{"formula": "α-cristobalite SiO2(101) with 4.9 NH2 per nm²", "case": "etch step (*O)2SiF2 + HF(g) → (*O)SiF3 + *OH (HF breaking the Si-O back bond, with a neighbouring group of the surface as the proton's relay; once the site has reacted with 1 HF), 1.63 nm² cell", "xc": "HSE06-D3(BJ)//r2SCAN+rVV10 with a ωB97M-V cluster correction", "remark": "r2SCAN+rVV10 missed its lab check on barriers; the surface is metastable, as it has a lower form", "activation energy from the adsorbed state [eV]": 0.78, "E(TS) − E(separated reactants) [eV]": 0.22, "reverse barrier [eV]": 0.65}
{"formula": "polar orthorhombic Hf0.25Zr0.75O2 (space group 29) with cation-site Y at 12.5% and compensating O vacancies on 3.12% of the O sublattice", "case": "mechanically free, single SQS configuration Zr21Hf7Y4O62, uniform polarization flip, spacer layers turn polar and polar layers turn into spacers", "xc": "HSE06 on r2SCAN+rVV10 geometries", "remark": "not checked against measurements; a more distorted form of the stress-free polar phase is lower", "energy barrier to polarisation reversal, ΔE_b [meV per formula unit]": 29.3}